trimolybdenum silicide in Pm-3n, dissolved Al, Δμi ≤ 0 and vacancy E_f ≥ 0 as the only bounds on the rich limits, no limits from other compounds by optB86b-vdW on r²SCAN geometries (remark: not checked against measurements; this route is in doubt) → equilibrium Ea for interstitial diffusion from the ground-state site, Mo-rich 8.09 eV, equilibrium Ea for interstitial diffusion from the ground-state site, Si-rich 6.86 eV
TaN in P-62m, dissolved Co, rich limits set by the pure elements or spontaneous vacancies, ignoring other compounds by RPBE on r²SCAN geometries (remark: not checked against measurements; may not be converged with the cell's size; this route is in doubt) → equilibrium Ea for interstitial diffusion from the ground-state site, Ta-rich 4.18 eV, equilibrium Ea for interstitial diffusion from the ground-state site, N-rich 6.14 eV
Ni2Si in Pnma, dissolved Ge, rich limits set by the pure elements or spontaneous vacancies, ignoring other compounds by DFT-r2SCAN (remark: not checked against measurements) → equilibrium Ea for interstitial diffusion from the ground-state site, Ni-rich 6.15 eV, equilibrium Ea for interstitial diffusion from the ground-state site, Si-rich 4.56 eV
molybdenum monocarbide in P-6m2, dissolved Li, Δμi ≤ 0 and vacancy E_f ≥ 0 as the only bounds on the rich limits, no limits from other compounds by optB86b-vdW on r²SCAN geometries (remark: not checked against measurements) → equilibrium Ea for interstitial diffusion from the ground-state site, Mo-rich 3.68 eV, equilibrium Ea for interstitial diffusion from the ground-state site, C-rich 3.68 eV
hafnium metal in P6_3/mmc, dissolved Li by DFT-r2SCAN (remark: this method missed its lab check) → activation energy for interstitial diffusion at equilibrium, referenced to the most stable site 2.23 eV
columbium in Im-3m, dissolved Mn by optB86b-vdW on r²SCAN geometries (remark: the same calculation in r2SCAN missed its lab check; this route is in doubt) → activation energy for interstitial diffusion at equilibrium, referenced to the most stable site 2.28 eV
ruthenium monosilicide in Pm-3m, dissolved Zn, Δμi ≤ 0 and vacancy E_f ≥ 0 as the only bounds on the rich limits, no limits from other compounds by DFT-r2SCAN (remark: not checked against measurements) → equilibrium Ea for interstitial diffusion from the ground-state site, Ru-rich 7.73 eV, equilibrium Ea for interstitial diffusion from the ground-state site, Si-rich 7.46 eV
tantalum heminitride in P-31m, dissolved Mg, Δμi ≤ 0 and vacancy E_f ≥ 0 as the only bounds on the rich limits, no limits from other compounds by optB86b-vdW on r²SCAN geometries (remark: not checked against measurements) → equilibrium Ea for interstitial diffusion from the ground-state site, Ta-rich 7.85 eV, equilibrium Ea for interstitial diffusion from the ground-state site, N-rich 9.40 eV
divanadium nitride in P-31m, dissolved In, Δμi ≤ 0 and vacancy E_f ≥ 0 as the only bounds on the rich limits, no limits from other compounds by RPBE on r²SCAN geometries (remark: not checked against measurements) → equilibrium Ea for interstitial diffusion from the ground-state site, V-rich 5.54 eV, equilibrium Ea for interstitial diffusion from the ground-state site, N-rich 6.82 eV
elemental tantalum in Im-3m, dissolved Be by optB86b-vdW on r²SCAN geometries (remark: the same calculation in r2SCAN missed its lab check) → activation energy for interstitial diffusion at equilibrium, referenced to the most stable site 1.82 eV
Nb4N3 in I4/mmm, dissolved Mg, Δμi ≤ 0 and vacancy E_f ≥ 0 as the only bounds on the rich limits, no limits from other compounds by DFT-r2SCAN (remark: not checked against measurements) → equilibrium Ea for interstitial diffusion from the ground-state site, Nb-rich 9.03 eV, equilibrium Ea for interstitial diffusion from the ground-state site, N-rich 10.66 eV